Q: What does r2SCAN ΔSCF give for Na on Zn's site next to interstitial H in zinc-blende ZnS (space group F-43m) (charge 0, atom: S with 1 H at 1.35 Å and 3 Zn at 2.40 Å, 1.4 Å from the defect) (remark: such values missed their lab check, which had only other elements)?
A: The S 2p BE shift vs. pristine crystal is 1.26 eV, the initial-state component of the sulfur 2p XPS chemical shift, referenced to the defect-free host is 0.93 eV and the final-state relaxation contribution to the S 2p BE shift from the perfect-lattice value is 0.33 eV.